First-principles data

DFT (PBEsol) gives Mn3Sn(0001) surface (P63/mmc) (4.2 Å thick) a work function of 4.52 eV.
DFT (PBEsol) predicts that an Al_Si center (next to 2 Si, 3 Ti and 4 Zr) in ordered Zr0.5Ti0.5Si (Pmc21) (1 of 16 replaced) has an average DOS within approximately ±0.4 eV of the Fermi level of 0.385 states/eV per atom.
r2SCAN meta-GGA gives PdNiSi2(100) surface (Pmn21) (6.8 Å thick) a theoretical E_gap of 0.00 eV.
DFT-LDA predicts that a neutral S-on-Mo antisite (next to 6 Se) in MoSeS (P-3m1) (36-atom cell, from the pure elements) (remark: doubtful: it includes the strain energy of another functional's geometry) has a ΔEf of 4.68 eV.